Simulation summary

Mn at the Σ = 5 (210)[001] symmetric tilt grain boundary in bcc Mo (areal solute density 1.13 atoms/nm²) was studied in r2SCAN (remark: this method missed its lab check), where its segregation energy from its most stable site in bulk Mo (negative if bound) (most stable site) equals -0.46 eV.